{"formula": "In3Al2P2Sb3", "sg": "#160", "xc": "PET-MAD-S 1.6 (machine-learned potential)", "B0 [GPa]": 54}
{"formula": "LaFeAl4Ge2", "sg": "#166", "xc": "DFT (PBEsol)", "B0 [GPa]": 89}
{"formula": "Y3Sc2InN6", "sg": "#12", "xc": "MACE-MPA-0 (machine-learned potential)", "B0 [GPa]": 169}
{"formula": "ScCuTe2", "sg": "#113", "xc": "HSE06 hybrid DFT", "B0 [GPa]": 54}
{"formula": "KHf2N3", "sg": "#164", "xc": "PET-OMAD-S (machine-learned potential)", "B0 [GPa]": 141}
{"formula": "NbZrGe2As2", "sg": "#99", "xc": "DFT (PBEsol)", "B0 [GPa]": 137}
{"formula": "ZnAlBTe4", "sg": "I-4", "xc": "DFT (PBEsol)", "B0 [GPa]": 41}
{"formula": "Ca2Li2HfSe5", "sg": "#12", "xc": "DFT (PBEsol)", "B0 [GPa]": 49}
{"formula": "Na2LiSb", "sg": "P63/mmc", "xc": "vdW-DF-cx", "B0 [GPa]": 22}
{"formula": "Al3As2Sb", "sg": "Imm2", "xc": "DFT (PBEsol)", "B0 [GPa]": 65}
{"formula": "Tl3VSe3S", "sg": "#160", "xc": "DFT (PBEsol)", "B0 [GPa]": 27}
{"formula": "Sc3GeTe2", "sg": "Immm", "xc": "PET-OMAD-S (machine-learned potential)", "B0 [GPa]": 69}
{"formula": "CsBeAs", "sg": "#187", "xc": "MACE-MPA-0 (machine-learned potential)", "B0 [GPa]": 41}
{"formula": "HgZn3S3Se", "sg": "R3m", "xc": "DFT (PBEsol)", "B0 [GPa]": 70}
{"formula": "Ti2NbB2", "sg": "#127", "xc": "DFT (PBEsol)", "B0 [GPa]": 204}
{"formula": "Mn2ReFeB4", "sg": "#6", "xc": "DFT (PBEsol)", "B0 [GPa]": 300}
{"formula": "TaCu2Al", "sg": "#99", "xc": "MACE-MPA-0 (machine-learned potential)", "B0 [GPa]": 151}
{"formula": "Cd4Zn2SSe5", "sg": "#156", "xc": "Stillinger-Weber (force field)", "B0 [GPa]": 61}
{"formula": "Rb5NaS2Te", "sg": "#123", "xc": "SevenNet-l3i5 (machine-learned potential)", "B0 [GPa]": 14}
{"formula": "CaRhNiSi2", "sg": "I-4m2", "xc": "HSEsol", "B0 [GPa]": 133}
{"formula": "IrNiCu", "sg": "P3m1", "xc": "MACE-MPA-0 (machine-learned potential)", "B0 [GPa]": 222}
{"formula": "AgRh4Ti5", "sg": "#123", "xc": "DFT (PBEsol)", "B0 [GPa]": 183}
{"formula": "SrSnSO6", "sg": "#149", "xc": "vdW-DF2", "B0 [GPa]": 96}
{"formula": "Mg2CdZn2Se5", "sg": "#160", "xc": "DFT (PBEsol)", "B0 [GPa]": 54}
{"formula": "LaPdSn2Si", "sg": "#107", "xc": "DFT (PBEsol)", "B0 [GPa]": 89}
{"formula": "Ga4B2As3Sb3", "sg": "#156", "xc": "N12", "B0 [GPa]": 66}
{"formula": "Zr2HfN", "sg": "#71", "xc": "DFT (PBEsol)", "B0 [GPa]": 146}
{"formula": "AgNa2LaI6", "sg": "#146", "xc": "DFT (PBEsol)", "B0 [GPa]": 19}
{"formula": "In4GaN2Sb3", "sg": "#160", "xc": "PET-OMat-S (machine-learned potential)", "B0 [GPa]": 46}
{"formula": "NbRu3Al2", "sg": "#65", "xc": "PET-OMat-S (machine-learned potential)", "B0 [GPa]": 212}
{"formula": "PdAgC2", "sg": "#194", "xc": "MACE-MPA-0 (machine-learned potential)", "remark": "doubtful: it relaxed to a cell whose proportions differ from the given one's by over 8%", "B0 [GPa]": 95}
{"formula": "Ca6InGaO2", "sg": "#225", "xc": "SOGGA11", "B0 [GPa]": 40}